Computed values

## Li2CaNb2O7 (Imm2)
r2SCAN results
atomic volume: 12 Å³/atom

## Cs3HoSc2Te6 (C2/m)
r²SCAN+rVV10 results
electron band mass: 0.56 m₀

## Zr2Nb3Ga4 (P21/c)
r2SCAN results
⟨V_Bader⟩(Zr): 15.8 Å³
⟨V_Bader⟩(Nb): 17.0 Å³
⟨V_Bader⟩(Ga): 19.6 Å³

## LaAgAs2 (Pbcm)
r2SCAN results
remark: metallic, and in good metals electrons carry most of the heat
bulk/shear modulus ratio: 1.75
speed of longitudinal sound waves: 4.23 km s⁻¹
shear-wave speed c_s: 2.41 km s⁻¹
average acoustic velocity: 2.68 km s⁻¹
Debye temperature (Θ_D): 280 K
minimum phonon thermal conductivity: 0.62 W/(m·K)